DFT results

r2SCAN-D4//ωB97X-D3(BJ) gives the gas-phase dissociation YH(OEt)2 → Y(OEt)2 + H (remark: not checked against measurements) an energy required to break the bond at T = 0 K of 2.79 eV.
PBE0-D3(BJ)//ωB97X-D3(BJ) predicts that the gas-phase dissociation Zn(NMe2) → Zn + NMe2 (remark: not checked against measurements) has an energy required to break the bond at T = 0 K of 0.36 eV.